According to DFT (r2SCAN), Sr2Ca3Ge3 [Fmmm] has a net magnetic moment μ of 0.00 μB per atom.